First-principles data

r2SCAN ΔSCF on r2SCAN+rVV10 geometries predicts that a surface Ti atom (bonded to 3 O, and to 2 O of the adsorbate; 0.6 Å above the adsorbate-free surface's top heavy atom) beside reacted O2 (turned into HO2 (with H from the slab, on Ti)) on TiN(111) with a complete O monolayer at the would-be N positions and 1/3 ML of H bound to O (coverage 1.08 per nm²) (remark: its lab check passed, but had no case like this; an idealized termination; its calibration, in a metal, may not carry over; other products may be lower) has a Ti 2p3/2 BE (vs. EF, one-point calibration to experiment) of 455.97 eV.
r2SCAN ΔSCF on r2SCAN+rVV10 geometries predicts that a surface Ti atom (bonded to 7 Si, and to O and C of the adsorbate; 0.1 Å above the adsorbate-free surface's top heavy atom) beside intact adsorbed CoCp(CO)2 on TiSi2(001) (Strukturbericht C54, clean surface) (coverage 0.64 per nm²) (remark: its lab check passed, but had no case like this; the thin slab distorts; the surface is metastable, as it has a lower form; its calibration, in a metal, may not carry over; at best metastable, as a reacted form is lower; a bond of the surface opens) has a Ti 2p3/2 BE (vs. EF, one-point calibration to experiment) of 454.04 eV.